Compound; Symmetry; System; Method; Remark; Result
3C-SiC; F-43m; Ga substituting for Si, 1 in 16; DFT (r2SCAN); doubtful; mean distance from the doped site to its 4 nearest neighbours 2.003 Å
monoclinic Si8C7Ge; No. 6; As_C defect (site 5 of 7), 14.3% As substitution; DFT (PBEsol); -; "mean distance from the doped site to its 4 nearest neighbours 2.742 Å; change in volume per atom 12.46 %"
monoclinic ordered Sn1.5Ge1.5N4; No. 5; Sb_Ge defect (site 1 of 2), 1/6 substitution; DFT (r2SCAN); doubtful; mean distance from the doped site to its 4 nearest neighbours 2.031 Å
tetragonal Sr5Si2Se; No. 123; La_Sr defect (4-fold site), 10% La substitution; DFT (PBEsol); -; "mean distance from the doped site to its 4 nearest neighbours 3.119 Å; change in volume per atom 1.137 %"